Computed values

Task: estimate the PET-OMat-S+D3(BJ) (machine-learned potential) result for the neutral indium self-interstitial in In3GaN4 (space group R3m) (relative to the pure elements, supercell of 32 atoms).
Answer: formation energy 5.47 eV

Task: estimate the revPBE result for Fe2Ni (0001) (space group P-3m1) (d_slab = 12.1 Å).
Answer: magnetization M 2.02 Bohr magnetons per atom

Task: estimate the DFT-PBEsol result for Li2TaNbO6 (space group R-3) (remark: without LO-TO splitting).
Answer: maximum zone-center phonon frequency (no LO-TO splitting) 888 1/cm

Q: What does PBE+D3(BJ) give for SiSSe (space group P3m1)?
A: The direction-averaged hole mass m_h (harmonic mean) is 0.570 m_0.

Q: What does PBE+D3(BJ) give for InGaSe2 (space group R3m)?
A: The unit cell dimension a is 3.897 angstrom and the lattice parameter c is 24.46 angstrom.

Task: estimate the DFT-PBE result for distrontium cuprate (space group Immm).
Answer: formation energy from the elements -2.10 eV/atom

Task: estimate the DFT (LDA) result for a 2D slab of Al4Ga2Se3S3.
Answer: ionisation energy 5.94 eV

Q: What does HSE06@PBE give for InGaAlAs3 (0 1 0) (space group Imm2) (d_slab = 8.3 Å)?
A: The computed electronic band gap is 1.70 eV.